First-principles data

PET-MAD-S 1.6 (machine-learned potential) run on tetragonal GaIn5Sb6 (P-4m2) (remark: without LO-TO splitting) finished: top optical phonon = 202 cm⁻¹
DFT (PBEsol) run on cubic SnMg6S8 (Fm-3m) finished: mean electron mass = 0.32 electron masses